{"compound": "amorphous In-Ga oxide (In:Ga = 1:5)", "system": "Ga atom (bonded to 4 O at 1.83 to 1.89 Å), defect-free, quenched sample 5", "method": "r2SCAN", "remark": "such values missed their lab check; a learned potential made the glass; the sign means little, as η is near 1", "C_Q (e²qQ/h) of ⁷¹Ga [MHz]": 9.0, "electric field gradient asymmetry parameter": 0.95}
{"compound": "non-crystalline Ga-Zn oxide of metal composition Ga:Zn = 5:1", "system": "Ga atom (bonded to 4 O; 3.81 Å from the defect) at an O vacancy holding two H (charge 0; as two H on metals; the missing O was bonded to 3 Ga; nearest metals Ga at 1.7 Å, Ga at 1.9 Å, Ga at 2.0 Å, Ga at 3.2 Å and Zn at 3.2 Å)", "method": "LAK on r2SCAN geometries", "remark": "such values missed their lab check; a learned potential made the glass; includes a lasting rearrangement of the glass", "C_Q (e²qQ/h) of ⁷¹Ga [MHz]": 16.1}
{"compound": "non-crystalline In-Ga oxide of metal composition In:Ga = 1:2", "system": "Ga atom (bonded to 4 O; to 5 O without the defect; 2.44 Å from the defect) at an O vacancy holding one H (charge -1; as H on metal; the missing O was bonded to 1 In and 2 Ga; nearest metals Ga at 1.8 Å, In at 2.1 Å, Ga at 2.4 Å, In at 3.0 Å and Ga at 3.6 Å)", "method": "HSE06 on r2SCAN geometries", "remark": "such values missed their lab check; a learned potential made the glass; it may ionize in a larger cell; metals trap two of the electrons, and in HSE06 such forms are almost never as stable as charge +1", "C_Q (e²qQ/h) of ⁷¹Ga [MHz]": 21.8}
{"compound": "amorphous Ga2O3", "system": "Ga atom (bonded to 4 O and 1 H; to 6 O without the defect; 1.90 Å from the defect) at an O vacancy with one H 2.4 Å away (charge -1; as H on metal; the missing O was bonded to 4 Ga; the metals nearest to the vacant site are Ga at 1.2 Å, Ga at 1.5 Å, Ga at 3.2 Å, Ga at 3.4 Å and Ga at 3.4 Å)", "method": "HSE06 on r2SCAN geometries", "remark": "such values missed their lab check; a learned potential made the glass; metals trap two of the electrons; the sign means little, as η is near 1", "C_Q (e²qQ/h) of ⁷¹Ga [MHz]": -19.6}